DFT results

CaZn$_2$WAs$_4$ (space group I-42m)
functional: MACE-MPA-0 (machine-learned potential)
atomic volume: 26 Å3/atom